## Ta3As [Pm-3n]
DFT (r2SCAN) results
ρ_calc: 15.20 g/cm3
average distance from each atom to its closest neighbor: 2.641 Å
length of lattice vector a: 5.130 Å
avg. NN distance at the Ta site (14 neighbors): 2.981 Å

## LiCu3 [Pm-3m]
DFT (r2SCAN) results
ρ_calc: 7.117 g/cm3
average distance from each atom to its closest neighbor: 2.535 Å
length of lattice vector a: 3.586 Å
avg. NN distance at the Li site (12 neighbors): 2.535 Å

## BaLi2SiTe3Se [Cm]
DFT-PBEsol results
ρ_calc: 4.621 g/cm3
average distance from each atom to its closest neighbor: 2.594 Å
length of lattice vector a: 8.567 Å
b-axis lattice constant: 10.52 Å
cell parameter along the c axis: 6.628 Å
β (conventional cell): 129.5 °

## Sc2MgSiO6 [I4/m]
hybrid DFT (HSE06) results
ρ_calc: 4.191 g/cm3
average distance from each atom to its closest neighbor: 1.850 Å
length of lattice vector a: 5.134 Å
cell parameter along the c axis: 7.164 Å
avg. NN distance at the Sc site (12 neighbors): 2.580 Å